Computed values

[r²SCAN+D3(BJ)] Zr3TiTe8 (R-3m) (remark: doubtful): density of states within about 0.4 eV of the Fermi level = 0.293 states/eV per atom
[HSE06] Sr2Zn7Al (C222), Ba substituting for Sr, 1 in 6: density of states within about 0.4 eV of the Fermi level = 0.416 states/eV per atom
[r²SCAN+rVV10] V₂Pt₉Au (P4/mmm): density of states within about 0.4 eV of the Fermi level = 0.887 states/eV per atom, spin polarisation near the Fermi level = 29.48 %, largest spin moment on one atom = 1.357 μB
[r2SCAN] ZrTi3N4 (Pmmm): density of states within about 0.4 eV of the Fermi level = 0.405 states/eV per atom